| Compound | Space group | System | Method | Remark | Result |
|---|---|---|---|---|---|
| HfTiN2 | Pmmn | (010) surface, 8.8 Å film | GGA-PBEsol | - | work function 2.49 eV |
| Fe2GeS2Se | Pc | (010) surface, 11.2 Å film | GGA-PBEsol | doubtful | work function 4.35 eV |
| GeSc<sub>2</sub>SeTe<sub>3</sub>(010) surface | Imm2 | t<sub>film</sub> = 8.6 Å | MACE-MPA-0 (machine-learned potential) | - | surface energy 0.24 J/m2 |
| alpha-quartz SiO<sub>2</sub>(0001) surface | - | t<sub>film</sub> = 9.2 Å | GGA-PBE | - | mean distance to the nearest neighbour 1.599 Å; distance between the film's outermost nuclei 8.429 Å; shortest distance between two atoms 1.527 Å |
| CdCl2-type NiI<sub>2</sub> | - | atomically thin sheet, 2-layer-thick film | PBE+D3(BJ) | not the ground state | cleavage energy 0.29 J/m2 |
| HfNbO4 | P-4m2 | neutral Li interstitial, 24-atom cell | GGA-PBE | - | largest shift of a host atom 0.240 Å |
| Ta<sub>3</sub>Nb<sub>2</sub>WC<sub>6</sub> | P-62m | - | DFT-LDA | - | volume 11.0 Å³/atom |
| Ge2Sc2Se2Te3 | Cm | (010) surface, 5.7 Å film | GGA-PBEsol | - | surface energy 0.21 J/m2 |